DFT results

## the aqueous cleavage of the Si-O bond of SiF3-OSi(OH)3 (a cluster model of SiO2) by water (helped by H2PO4⁻), 3 further explicit waters, etchant at 1 mol/L, associative path
ωB97M-V/SMD//B3LYP-D4 results
remark: this method missed its lab check; the change with temperature is unreliable; a lower path may exist
Gibbs energy barrier at 80 °C (largest rise from the reactants or any minimum reached first): 45.2 kJ/mol
log10 of the Eyring rate per bond in s⁻¹ (80 °C, 1 mol/L of etchant): 6.2
Gibbs energy barrier at 160 °C (largest rise from the reactants or any minimum reached first): 49.3 kJ/mol
log10 of the Eyring rate per bond in s⁻¹ (160 °C, 1 mol/L of etchant): 7.0

## vacant O site near the boundary between non-crystalline Al₂O₃ and non-crystalline InGaZn₄O₇, 0.4 Å into the amorphous Al2O3 from interface 2, total charge +2, reaction: H in the O vacancy + H on a nearby anion → the vacancy + H2
HISS results
remark: one path at one site in one model; more than one step, with one saddle converged; not checked against measurements
forward barrier: 0.95 eV
reverse barrier: 0.22 eV

## diamond:N (Fd-3m host, 1.56% N occupancy of the C sites, 2.8×10²¹ dopants per cm³), periodic dopant array, charge state q = 0, cell fixed to the undoped r2SCAN lattice, local symmetry 3m, no SOC
LAK on r2SCAN geometries results
remark: not checked against measurements
shift on doping of the lowest level into which the conduction band edge splits (minority spin): -0.484 eV
spectral weight of the lowest level into which the conduction band edge splits (minority spin): 29 %
shift on doping of the second-lowest level into which the conduction band edge splits (minority spin): -0.093 eV
spectral weight of the second-lowest level into which the conduction band edge splits (minority spin): 48 %
shift on doping of the third-lowest level into which the conduction band edge splits (minority spin): 0.438 eV
spectral weight of the third-lowest level into which the conduction band edge splits (minority spin): 16 %

## β-trisilicon tetranitride, bromine interstitial migration, path: the lowest for long-range travel along one line, charge +1
r²SCAN results
remark: not checked against measurements
lowest principal value of the saddle's elastic dipole less the ground state's orientation average (positive if it expands the crystal): -12.4 eV
middle principal value of the saddle's elastic dipole less the ground state's orientation average (positive if it expands the crystal): -0.2 eV
highest principal value of the saddle's elastic dipole less the ground state's orientation average (positive if it expands the crystal): 6.8 eV

## scandium interstitial in amorphous Al₂O₃, charge q = +3, average of all cells
PBEsol on r2SCAN geometries results
remark: not checked against measurements; a learned potential made the glass; a lower path may be missing
barrier to migrate 10 Å from its lowest site: 3.77 eV

## one Bi atom on free-standing monolayer 1H-MoSe2 with a vacancy of one Mo and three of its Se neighbours (cut from the upper face)
RPBE on r2SCAN+rVV10 geometries results
remark: not checked against measurements; leaving the opening costs more
barrier to pass through the sheet from where it lands (from above): 1.24 eV
barrier to pass through the sheet from where it lands (from below): 1.19 eV

## molybdenum [Im-3m], suspended (100)-oriented film, 1.1 nm in thickness,, number of atomic layers N = 7
PBEsol on rescaled r2SCAN geometries results
remark: this method missed its lab check on elements' work functions
work function: 4.03 eV

## 3C-gallium monophosphide, Hᵢ center, charge-state-specific ground-state geometry
HSE06 results
remark: not checked against measurements
relaxation volume (charge +1, Fermi level at the valence band top): 11.8 Å³
relaxation volume (charge +1, Fermi level at the conduction band bottom): 8.6 Å³
slope of the formation energy with tensile biaxial strain in the (001) plane (charge +1, Fermi level at the valence band top): -74 meV/%
slope of the formation energy with tensile strain under uniaxial stress along [110] (charge +1, Fermi level at the valence band top, minimum over orientations): -53 meV/%
slope of the formation energy with tensile strain under uniaxial stress along [110] (charge +1, Fermi level at the valence band top, maximum over orientations): -19 meV/%

## self-trapped-hole peroxide state (q = +2) in low-density amorphous InGaZnO₄ (ρ = 5.53 g/cm³), charge +2, as a peroxide ion, with O bonded to Zn at 1.99 Å, Ga at 2.16 Å, In at 2.37 Å, and O bonded to Ga at 1.89 Å, Zn at 2.05 Å
r²SCAN results
remark: a learned potential made the glass; the holes would rather be in the valence band
O-O bond length: 1.527 Å
highest harmonic wavenumber of the defect's atoms, with the host held: 809 cm-1
mean Bader charge of that O: -0.71 e

## gaseous Cr(CO)4, name: tetracarbonylchromium
binary-encounter-Bethe (BEB) theory on Hartree-Fock orbitals with an ωB97M-V threshold results
remark: not checked against measurements; Hartree-Fock's electronic state may differ from DFT's
total electron-impact ionization cross section at 8 eV: 0.0231 Å²
total electron-impact ionization cross section at 10 eV: 0.334 Å²
total electron-impact ionization cross section at 12 eV: 0.829 Å²
total electron-impact ionization cross section at 15 eV: 1.49 Å²
total electron-impact ionization cross section at 20 eV: 3.31 Å²
total electron-impact ionization cross section at 30 eV: 7.58 Å²

## pseudomorphic Ag film on Al(111)
RPBE results
remark: the same calculation in r2SCAN+rVV10 missed its lab check on wetting
energy per atom to add monolayer 1 from the unstrained bulk metal (negative if it wets): -0.11 eV
energy per atom to add monolayer 2 from the unstrained bulk metal: 0.01 eV
energy per atom to add monolayer 3 from the unstrained bulk metal: 0.03 eV
change in surface energy from the first monolayer, against the bulk metal: -0.25 J/m²
binding energy per atom of the first monolayer against free atoms (positive if bound): 2.13 eV
energy per atom to bury the first monolayer under the substrate's top layer: 0.09 eV

## the reaction TaHBr4* + H* → TaBr4* + H2* on Al-terminated Al3Ta(110)
harmonic transition-state theory on optB88-vdW//rev-vdW-DF2 results
remark: the same calculation in rev-vdW-DF2 missed its lab check on barriers
log10 of the forward rate constant in s⁻¹ (200 °C, per site at unit coverages): 1.0
log10 of the forward rate constant in s⁻¹ (300 °C, per site at unit coverages): 3.2
log10 of the forward rate constant in s⁻¹ (400 °C, per site at unit coverages): 4.7
log10 of the backward rate constant in s⁻¹ (300 °C, per site at unit coverages): -1.2

## reaction Ru(chd)(CO)3(g) + SiHCl3(g) → RuSi(s) + C6H6(g) + 3 CO(g) + 3 HCl(g), chd: 1,3-cyclohexadiene
ωB97M(2) with measured sublimation enthalpies and rev-vdW-DF2's formation energy of the solid results
remark: the same calculation in ωB97M-V missed its lab check
reaction enthalpy at 298 K: 3.01 eV

## iridium interstitial in amorphous Ti₄₇N₃₃O₂₀, relaxed from the largest voids, site-averaged
PBEsol on r2SCAN geometries results
remark: the same calculation in r2SCAN missed its lab check; a learned potential made the glass; other atoms move most in some hops; single hops understate the barrier to diffusion
barrier of the easiest single hop: 1.61 eV
solution energy at the easiest hop's saddle (against bulk Ir): 2.77 eV

## CH₃Cl(ads) on CoSi₂(111) with Si termination
optB88-vdW//rev-vdW-DF2 results
remark: the same calculation in rev-vdW-DF2 missed its lab check on binding energies
harmonic free energy of adsorption at 10 Pa (200 °C): 0.67 eV
harmonic free energy of adsorption at 10 Pa (300 °C): 0.87 eV
harmonic free energy of adsorption at 10 Pa (400 °C): 1.06 eV

## Si(100)-(2×1), with one NH2 and one H on each dimer, and every NH2 on the same side of the row, recoil ejection of Si(NH2) from the surface, center-of-mass impulse on Si(NH₂) along the outward normal, with its Si atom 2.25 Å below the highest atom and 3 Si-Si bonds to the substrate, cell area 1.18 nm², T = 0 K
PBEsol on r2SCAN geometries results
remark: the same calculation in r2SCAN missed its lab check on differences between elements' cohesive energies
frozen-atom removal energy (to take neutral Si(NH2) far away with every atom frozen): 6.18 eV